PbSnIn8 [C2/m] by r²SCAN (remark: doubtful: two programs disagree under PBEsol) → lattice constant a 28.21 Å